Calculated properties

triclinic BiLa$_6$Sb$_3$Te$_2$ (P-1), substitutional Ba impurity at the La site (Ba$_\text{La}$) (next to 1 Bi, 3 Sb and 2 Te), 1/18 substitution / PBEsol / density of states within about 0.4 eV of the Fermi energy: 0.364 states/eV per atom
tetragonal Al$_3$ZnCo$_2$ (P4/mmm), (110)-oriented surface, film thickness 4.0 Å / PBEsol+DMFT / largest screened d-shell local moment in the paramagnetic phase: 0.533 μB / maximum equal-time d-shell moment: 1.416 μB / quasiparticle mass enhancement: 1.923
orthorhombic Mn$_4$YSi$_2$ (Cmmm), (100)-oriented surface, film thickness 9.6 Å / optB88-vdW (remark: doubtful: it includes the strain energy of another functional's geometry) / E$_{surf}$: 2.70 J/m²
orthorhombic ordered AgTe$_{0.5}$SSe$_{0.5}$ (Cmc2$_1$) / PBEsol (remark: without LO-TO splitting) / ω$_{max}$(Γ): 319 1/cm
CoPt3 (Pm-3m), (111) surface, 4.4 Å film / HSE06 / density of states within about 0.2 eV of the Fermi energy: 0.355 states/eV per atom / DOS spin polarization near E$_F$: -12.22 % / maximum local spin moment: 2.583 μB
Ag6Al (R-3), (0001) surface, 4.7 Å film / MVS (remark: doubtful) / density of states within about 0.2 eV of the Fermi energy: 0.293 states/eV per atom
PdCuIn4 (P4/mmm) / r²SCAN (remark: doubtful) / Θ$_D$ (elastic): 243.4 K
orthorhombic Al$_5$Co$_6$Ge (Cmmm) / HSE06 / density of states within about 0.4 eV of the Fermi energy: 0.293 states/eV per atom / DOS spin polarization near E$_F$: 8.57 % / maximum local spin moment: 0.846 μB
Mg2NiAg (P4/mmm), (110) surface, 10.8 Å film / r²SCAN / density of states within about 0.2 eV of the Fermi energy: 0.450 states/eV per atom
NaCuC2 (P4/mmm), (110) surface, 13.1 Å film / HLE17 / ionisation energy: 6.32 eV
FePd2Cu (I4/mmm), (100) surface, 9.7 Å film / HSE06 / work function Φ: 4.60 eV
monoclinic In$_3$Ni$_7$ (C2/m), (100)-oriented surface, film thickness 6.5 Å / r2SCAN+rVV10 / work function Φ: 4.33 eV
orthorhombic BaSi$_2$, substitutional Zn impurity at the Si site (Zn$_\text{Si}$) (site 1 of 3), 1/32 substitution / r2SCANh / computed largest E$_g$ near the Fermi energy: 1.202 eV / computed energy gap between occupied and unoccupied states: 1.202 eV; vs observed: undoped BaSi2 (orthorhombic BaSi2 type, Pnma): band gap 1.3 eV (300 K, indirect)
AuBi2As (R3m) / HISS / density of states within about 0.4 eV of the Fermi energy: 0.359 states/eV per atom
trigonal Mo$_3$TiC$_2$N$_2$ (P3m1), neutral H interstitial (H$_\text{i}$), 32-atom supercell, elemental reference states / PET-OMat-S (machine-learned potential) / E$_{form}$: 0.16 eV
Ca3Mg2In3 (Immm), (010) surface, 12.3 Å film / r²SCAN / E$_{surf}$: 0.65 J/m²
2H-SiC / PBEsol / median energy of optical transitions: 7.116 eV
MoWTa, (100) thin film, approximately 13 Å thick, with Co on the outermost Mo sites / PBEsol / density of states within about 0.2 eV of the Fermi energy: 0.878 states/eV per atom
NbPd14Zn (P4/mmm), neutral Pd vacancy (site 4 of 5), 32-atom cell / r²SCAN / mean radial shift ⟨Δr⟩ of the defect's first neighbours (negative if inward): -0.060 angstrom / greatest distance moved by any host atom: 0.087 angstrom
Ni$_3$Nb, (001) thin film, approximately 14 Å thick, with Sb on the outermost Nb sites / PBEsol / density of states within about 0.2 eV of the Fermi energy: 0.656 states/eV per atom
hexagonal AlPt$_2$Y$_3$Mg$_3$ (P-62m), (10-10)-oriented surface, film thickness 19.3 Å / r2SCAN+SOC (remark: doubtful) / density of states within about 0.2 eV of the Fermi energy: 0.672 states/eV per atom
GaTa$_2$C MAX phase, substitutional Ge impurity at the C site (Ge$_\text{C}$), 1/8 substitution / r²SCAN / substitutional energy: 5.01 eV
monoclinic WNiO$_4$ (P2/c), substitutional Pd impurity at the Ni site (Pd$_\text{Ni}$), 12.5% Pd-doped / PBEsol+DMFT (remark: not the ground state) / largest screened d-shell local moment in the paramagnetic phase: 1.859 μB / maximum equal-time d-shell moment: 1.901 μB
triclinic InLiI$_4$O$_{12}$ (P-1), two-dimensional structure, 2-layer-thick film / GAM / conduction band minimum below the vacuum level: 3.35 eV
YZnRhGe2 (I-4m2), (100) surface, 8.0 Å film / LDA / E$_{surf}$: 1.58 J/m²
hexagonal Cu$_3$Pd (P6$_3$/mmc) / r²SCAN / density of states within about 0.4 eV of the Fermi energy: 0.322 states/eV per atom
tetragonal Sc$_4$Y (I4/mmm), (110)-oriented surface, film thickness 9.3 Å / rMS-RPBEl (remark: doubtful: it includes the strain energy of another functional's geometry) / E$_{surf}$: 1.08 J/m²
Sn3S4Se2 (R3), sheet, 1 layer / HISS (remark: doubtful) / conduction band minimum below the vacuum level: 4.89 eV
orthorhombic TlMgKSiTe$_4$ (I222), substitutional Ga impurity at the Mg site (Ga$_\text{Mg}$), 1/4 substitution / HSE06 / substitutional energy: 1.99 eV
rhombohedral InSb$_2$Se (R3m) / rVV10 / density of states within about 0.2 eV of the Fermi energy: 0.466 states/eV per atom / mean carrier speed at the Fermi energy: 6.015 10⁵ m/s
NbWS3Te (Pmm2), Sb substituting for W (10-fold site), 1 in 4 / r2SCAN+SOC / density of states within about 0.4 eV of the Fermi energy: 0.364 states/eV per atom
BaBe2N2 (I4/mcm), (101) surface, 9.3 Å film / r²SCAN / computed E$_{gap}$: 1.85 eV